Calculated properties

the reaction SiH3SiH* → SiH3* + SiH* on Mo/Si-terminated tetragonal MoSi2(110) was studied in optB88-vdW//rev-vdW-DF2 (remark: the same calculation in rev-vdW-DF2 missed its lab check), where its forward barrier Ea,fwd, referenced to the adsorbed reactant equals 0.56 eV. Within rev-vdW-DF2 on r²SCAN+rVV10 geometries, one NH3 molecule in a-SiOₓ (x = 1.75, Si₄₀O₇₀ model) (lowest-energy site in one cell, centered 2.44 Å from the nearest atom of the pristine glass, shortest contact N–Si 2.13 Å) (remark: not checked against measurements; the glass is a bond-switching model) is found to have a solution energy E_sol (gas-phase reference, negative = bound) of -0.67 eV. Within r²SCAN with semicore states, an O atom (bonded to 4 In at 2.12 to 2.22 Å) in a-In₂O₃ (defect-free quenched configuration #6) (remark: such values missed their lab check; a learned potential made the glass; the sign means little, as η is near 1) is found to have a ¹⁷O quadrupolar coupling constant C_Q of -1.09 MHz. A Pd substitutional on Ga in GaP (energetically preferred configuration in each charge state) was studied in HSE (remark: the spin is unsure; not checked against measurements), where its P_min (q = -1, EF at VBM), lowest principal value of the elastic dipole tensor Pij (P > 0 for expansion) equals -3.6 eV, its elastic dipole tensor, middle principal component, q = -1, EF at VBM, positive if the defect expands the lattice equals -2.9 eV and its largest elastic dipole eigenvalue at charge -1, Fermi energy at the valence-band maximum (positive if the lattice expands) equals 4.4 eV. Within LAK on r²SCAN geometries, the monoclinic β polymorph of Ga₂O₃ (C2/m) with Ga-site Se doping (site fraction 4.17%, dopant density 1.6×10²¹/cm³) (uncharged dopants in a regular array, each next to 4 oxygen atoms, r2SCAN lattice as before doping, mirror-only site symmetry, SOC ignored) (remark: not checked against measurements; another form is close in energy, and other methods may prefer it; other states lie between the host-like edges) is found to have a computed Eg(doped) − Eg(undoped), taken between host-like band edges of 0.277 eV. An O atom (bonded to 1 Ga and 2 Zn; to 1 Ga and 3 Zn without the defect; 3.21 Å from the defect) at an O vacancy (charge +2; the missing O was bonded to 3 Ga; nearest metals Ga at 2.2 Å, Ga at 2.3 Å, Ga at 2.4 Å, Ga at 2.9 Å and Ga at 3.3 Å) in amorphous GaZnO_x (Ga/Zn = 5/1) was studied in r²SCAN (remark: such values missed their lab check; a learned potential made the glass), where its ¹⁷O quadrupolar coupling constant C_Q equals -4.06 MHz and its EFG tensor asymmetry equals 0.88. Within HSE06 (relaxed in HSE06), O interstitial in low-density amorphous InGaZnO₄ (5.53 g/cm³) (where, in charge state 0, a peroxide bond joins an O lying 1.96 Å from Zn and 2.13 Å from In to an O lying 2.18, 2.24 and 2.33 Å from three In atoms, EF at the conduction band bottom, referenced to half the energy of O₂) (remark: a learned potential made the glass; not checked against measurements, and a related check on crystals missed; one site in one model; includes a lasting rearrangement of the glass) is found to have an energy of formation for charge state -1 of 0.00 eV and an energy of formation for charge state -2 of -1.39 eV. Within HISS, C on O's site in α-Al2O3 in R-3c (net spin 0 μB at charge +6 and 1 μB at charge +5, in a metastable form at charge +6) (remark: it has rearranged away from the named sites; one charge is never the lowest (negative U); the same atoms are lower as another defect; an unsure charge correction) is found to have a configuration coordinate displacement ΔQ for the +6/+5 transition of 1.96 amu^½ Å and a maximum displacement of any atom between the q = +6 and q = +5 geometries of 0.29 Å. Within r²SCAN, a Ga atom (bonded to 4 O; to 5 O without the defect; 2.22 Å from the defect) at an O vacancy (charge +2; the missing O was bonded to 1 In and 2 Ga; nearest metals Ga at 2.2 Å, Ga at 2.3 Å, In at 2.5 Å, Ga at 2.8 Å and Ga at 3.6 Å) in amorphous InGaO_x (In/Ga = 1/1) (remark: such values missed their lab check; a learned potential made the glass) is found to have a ⁷¹Ga quadrupole coupling constant (C_Q) of -29.9 MHz and an EFG tensor asymmetry of 0.21. Within r²SCAN on a learned potential's geometries, an additional O atom in a-Ti₄₂C₁₇N₄₁ (average over structural realizations) (remark: a learned potential made the glass; too high, as those sites weren't relaxed in DFT) is found to have a median ΔE_site of the other sites above the global-minimum site of 3.83 eV. Within r²SCAN on HSE06 geometries, the In–vacancy pair (In_Ge–v_Ge) in Ge (at the measured lattice, charge 0, spin 1/2, about C2h symmetry, nucleus: Ge with 3 Ge at 2.45 to 2.49 Å and 1 In at 2.90 Å, 3.8 Å from the atom with the most spin, mean of 4 alike) (remark: probably depends on the cell's size; sensitive to the k-mesh; rough, as it's sensitive to the k-mesh; the isotropic part lacks core polarization) is found to have an isotropic hyperfine coupling A_iso of the ⁷³Ge nucleus of -6.28 MHz and a ⁷³Ge anisotropic hf coupling A_aniso (A∥ = A_iso + 2A_aniso) of -1.22 MHz. H₂O on the Ru(0001) surface at a cod precoverage of 1.3 molecules nm⁻² (1.59 nm² cell, cod: 1,5-cyclooctadiene) was studied in rev-vdW-DF2, where its q_ads (Bader) equals -0.02 e, its Δφ on adsorption equals -0.11 eV and its highest harmonic wavenumber of the adsorbate equals 3526 cm⁻¹. Within r²SCAN+rVV10, the band of the rock of NH2 bonded to Al and Hf (mixed with the antisymmetric Al-N stretch of NH bonded to three Al; one mode per cell) at the reacting site after the step N-H* + N-Hf(NH2)3* → (N)2Hf(NH2)2* + NH3 (earlier: HfCl4 binds at N-H and loses Cl as HCl, then NH3 replaces the grafted group's Cl with NH2, releasing HCl (three times)) on AlN(101̄0) with 1 ML NH₂ atop surface Al and 1 ML H atop surface N (one per site) (cell area 0.9 nm²) (remark: the product may have lower forms) is found to have a wave number (harmonic) of 662 cm⁻¹. The band of the wag of BH2 bonded to B and N (the lower in wavenumber of 2 such; 2 modes per cell) at the reacting site after the step N-H* + B2H6 → N-B2H5* + H2 on β-Si₃N₄(0001) covered with NH₂ (6.0 nm⁻²) and NH (6.0 nm⁻²) (cell area 1.5 nm²) was studied in GGA-PBEsol (remark: not checked against measurements; the product may have lower forms), where its surface-normal component of the infrared intensity per cell equals 0.8 km/mol. Within HSE, V_Ga near the Al₂SiO₅/GaN(0001) interface (4.1 Å into GaN from interface 2, N-polarity (0001̄) face of GaN touching Al₂SiO₅, 4 bonds to N) (remark: one site in one model; this method missed its lab check) is found to have a thermodynamic transition level ε(-1/-2) relative to the valence band maximum of amorphous Al₂SiO₅ of 2.86 eV and a conduction band minimum of amorphous Al₂SiO₅ minus the (-1/-2) charge transition level of 2.85 eV. A Cr substitutional on Si in 3C-SiC (net charge +1, 1 unpaired e⁻, 1E20 defects/cc, free-carrier scattering omitted) was studied in r²SCAN + T-matrix and Boltzmann transport (remark: this method missed its lab check on dopants that give free carriers; the defect's scattering is probably a little low; leaves out scattering by the defect's spin or reorientation), where its mean inverse phonon lifetime at 2 THz from defect-induced force-constant changes alone equals 0.078 ns⁻¹, its mean inverse phonon lifetime at 3 THz from defect-induced force-constant changes alone equals 0.41 ns⁻¹, its mean inverse phonon lifetime at 4 THz from defect-induced force-constant changes alone equals 1.3 ns⁻¹, its mean inverse phonon lifetime at 6 THz from defect-induced force-constant changes alone equals 7.0 ns⁻¹, its mean inverse phonon lifetime at 8 THz from defect-induced force-constant changes alone equals 46 ns⁻¹ and its mean inverse phonon lifetime at 12 THz from defect-induced force-constant changes alone equals 50 ns⁻¹. Within rev-vdW-DF2, the reaction 5 ZrSi2(s) + Zr(N(CH3)2)4(g) → 2 ZrSi(s) + 8 SiC(s) + 4 ZrN(s) + 12 H2(g) (remark: this method missed its lab check, putting depositions too far uphill) is found to have an electronic energy of reaction of -7.94 eV, a ΔG_rxn (200 °C, each gas at 1 bar) of -15.69 eV, a ΔG_rxn (300 °C, each gas at 1 bar) of -16.76 eV and a ΔG_rxn (400 °C, each gas at 1 bar) of -17.86 eV. Within DD-PBE0 on HSE06 geometries, the Si-vacancy pair (Si_Y–v_O) in cubic Y₂O₃ (charge +2, spin 1/2, on the Y site with 6 O at a mean 2.28 Å, about C1 symmetry, nucleus: O with 4 Y at 2.20 to 2.36 Å, 6.06 Å from the atom with the most spin) is found to have an isotropic hyperfine parameter a for ¹⁷O of -10.4 MHz, an A_dip(¹⁷O) (A∥ = A_iso + 2A_dip) of -1.39 MHz, a ¹⁷O quadrupole coupling constant of -0.74 MHz and a spin density integrated over the atom's Voronoi cell of 0.010 electrons. Within PBE0-D3(BJ) on r²SCAN+rVV10 geometries, the reaction Se-Se + HCl → Se-Cl + H-Se of one molecule with one Se-Se bond in GeSe₂ (amorphous) (at one 2.44 Å bond picked as typical, with the attacked Se bonded to 1 Ge and 1 Se, and the leaving Se to 1 Ge and 1 Se at an angle of 93° to the bond) (remark: the same calculation in r2SCAN+rVV10 missed its lab check on reaction energies; a learned potential made the glass) is found to have a reaction energy relative to the gas-phase molecule and the pristine glass (negative = exothermic) of 0.56 eV. ZnO:Mo (P6₃mc) with [Mo] = 5.9×10²⁰ cm⁻³ (1.39% of Zn sites) (periodically repeated neutral impurity with 3m point symmetry, at the pure host's r2SCAN lattice constants, SOC not included) was studied in r²SCAN (remark: not checked against measurements), where its computed mean height above the valence band edge of the majority-spin impurity band in the forbidden gap equals 0.82 eV, its computed onset of the in-gap majority-spin impurity band (VBM set to zero) equals 0.81 eV, its computed top of the majority-spin in-gap impurity band relative to the VBM equals 0.82 eV, its filling fraction of the dopant-induced majority-spin band in the gap equals 100 %, its dopant (Mo) contribution to the spin-majority defect band in the gap equals 69 % and its contribution from the neighbours of Mo to the impurity band in the band gap (majority spin) equals 19 %. Within rev-vdW-DF2, an ordered monolayer of the phosphonic acid C6H7O3P (R-PO(OH)2 → RPO3H* + ½ H2, R = phenyl) on clean Ag(111) single-crystal surface (1-molecule cell, 3.47 molecules/nm²) (remark: this kind of calculation missed its lab check) is found to have an adlayer thickness from the outermost atom of the uncoated surface to that of the adsorbates, disregarding hydrogen of 6.9 Å. Within PBEsol on HSE06 geometries, Al on La's site next to Sr on La's site in hexagonal La2O3 in P-3m1 (charge 0, spin 1/2, about C1 symmetry, nucleus: La with 7 O at 2.36 to 2.78 Å, 2.71 Å from the atom with the most spin) (remark: a lower, rearranged state exists) is found to have a spin density integrated over the atom's Voronoi cell of -0.005 electrons. the decomposition of adsorbed SiHBr₂ to adsorbed SiHBr and adsorbed Br on silicon-terminated HfSi(210) (indexed with b < c < a) was studied in rev-vdW-DF2, where its length of the breaking Br-Si bond in the transition state equals 2.87 Å, its magnitude of the imaginary frequency at the transition state in the rigid-slab approximation equals 123 cm⁻¹, its Q_ads^TS (Bader, net) equals -0.86 e and its change in forward activation energy on including zero-point energy equals -0.02 eV. A surface Cu atom (bonded to 9 Cu, and to C of the adsorbate; level with the adsorbate-free surface's top heavy atom; one of 3 alike) beside the adsorbed product of the step NMe2* → NMe* + CH3* (earlier: NMe2 is adsorbed alone) on uncovered (111) face of copper (surface concentration Γ = 1.14 nm⁻²) was studied in RPBE ΔSCF on r²SCAN+rVV10 geometries (remark: its lab check passed, but had no case like this; the product may have lower forms), where its Cu 2p3/2 BE (vs. EF, one-point calibration to experiment) equals 932.65 eV and its Cu 2p3/2 core-level shift with respect to the substrate line equals -0.16 eV. Within HISS, an Os substitutional on Ti in rutile TiO₂ (total spin moment of 2 μB in the 0 charge state and 1 μB in the -1 charge state) (remark: depends on the cell's size; the host also self-traps holes; such values missed their lab check) is found to have a vertical photoluminescence energy for hole capture at charge -1 of 2.59 eV and a vertical optical transition energy for hole ionization at q = 0 of 4.11 eV. Within r²SCAN, an In atom (with a share of the trapped electrons; neighbours O at 2.12, 2.13, 2.14 and 2.24 Å; nearest metal Zn at 2.66 Å; 3.12 Å from the defect) at interstitial H (charge -1; as a hydroxyl; nearest metals In at 2.5 Å, In at 2.7 Å, In at 2.8 Å, In at 2.8 Å and In at 3.1 Å) in amorphous In-Zn oxide (In:Zn = 1:1) (remark: a learned potential made the glass; it may ionize in a larger cell; metals trap two of the electrons, and in HSE06 such forms are almost never as stable as charge +1) is found to have a number of s electrons gained within the atom's sphere on introducing the defect of 0.09. The Pt-S pair (Pt_Si–S_Si) in Si (total spin moment of 0 μB in the +2 charge state and 1 μB in the +1 charge state) was studied in DD-r²SCAN (remark: such values missed their lab check), where its E_rel (q = +2, from the q = +1 geometry) equals 0.12 eV, its Huang–Rhys factor in charge state +2, starting from the geometry of charge state +1 equals 5.4, its effective harmonic phonon energy of the q = +2 potential energy curve in the +2/+1 configuration coordinate diagram equals 22 meV, its E_rel (q = +1, from the q = +2 geometry) equals 0.12 eV, its Huang–Rhys factor in charge state +1, starting from the geometry of charge state +2 equals 5.3 and its effective harmonic phonon energy of the q = +1 potential energy curve in the +2/+1 configuration coordinate diagram equals 22 meV. the aqueous cleavage of the Si-Si bond of Si(SiH3)F2-SiH3 (a cluster model of silicon) by HF2⁻ (no further explicit waters, etchant at 1 mol/L, associative path) was studied in DLPNO-CCSD(T)/CBS//B3LYP-D4 plus ωB97M-V/SMD solvation (remark: this method missed its lab check; with so few waters the barrier may be far off), where its Δ‡G at 25 °C (greatest increase from the reactants or any preceding local minimum) equals 62.5 kJ mol⁻¹ and its log10 of the Eyring rate constant per bond (s⁻¹) at 25 °C and 1 M etchant equals 1.8. an isolated Zr adatom at the B-type step (triangular microfacet) on Rh(111) was studied in transition-state theory on PBEsol (remark: the same calculation in r2SCAN+rVV10 missed its lab check on barriers), where its jump rate per path over the step edge to the lower terrace at 25 °C equals 0.00015 s⁻¹, its jump rate per path over the step edge to the lower terrace at 100 °C equals 0.26 s⁻¹, its jump rate per path over the step edge to the lower terrace at 250 °C equals 1300 s⁻¹ and its jump rate per path over the step edge to the lower terrace at 400 °C equals 140000 s⁻¹. Within r²SCAN+rVV10, rock salt AlN with In on 12.5% of the cation sites and Y on 12.5% of the cation sites (stress-free, one quasi-random Al36In6Y6N48 cell) is found to have an ECN(Al) of 5.5, a mean bond distance of Al to its bonded neighbours of 2.058 Å, an ECN(Y) of 5.9, a mean bond distance of Y to its bonded neighbours of 2.279 Å, an ECN(In) of 5.7 and a mean bond distance of In to its bonded neighbours of 2.222 Å. Within HISS, Au on Ge's site in rutile GeO2 in P42/mnm (net spin 0 μB at charge +1 and 1 μB at charge 0, in a metastable form at charge 0) (remark: such values missed their lab check) is found to have a vertical transition energy for radiative electron capture, initial charge state +1 of 1.30 eV, a vertical absorption energy for exciting an electron from the defect at charge 0 to the conduction band of 3.82 eV, a vertical photoluminescence energy for hole capture at charge 0 of 1.22 eV and a vertical optical transition energy for hole ionization at q = +1 of 3.74 eV. Within DD-r²SCAN, a Pb substitutional on Ga in monoclinic Ga₂O₃ (6-fold O-coordinated Ga site, mean distance 2.00 Å, total magnetic moment 0 μB for q = +1 and 1 μB for q = 0) (remark: one charge is never the lowest (negative U)) is found to have an E(+/0) - E_VBM of 4.15 eV and an E_CBM - E(+/0) of 1.39 eV.